Calculated properties

- PtPd<sub>2</sub>NiGe<sub>4</sub> (Pm): SOGGA D(E) averaged from about 0.2 eV below to about 0.2 eV above E<sub>F</sub> 0.281 states/eV per atom
- CoRhF<sub>6</sub> (R-3): r2SCAN D(E) averaged from about 0.2 eV below to about 0.2 eV above E<sub>F</sub> 0.612 states/eV per atom, DOS spin polarization near E<sub>F</sub> -97.57 %, maximum spin magnetic moment on a single atom 3.017 Bohr magnetons
- ScTi<sub>2</sub>InN (P4/mmm): PBEsol K<sub>0</sub> 147 GPa
- GaAs<sub>5</sub>Se<sub>6</sub>Te<sub>3</sub> (P3m1), ε<sub>biax</sub> = +1.5% in the (0001) plane: r²SCAN+D3(BJ) volume per atom 24.6 Å³ per atom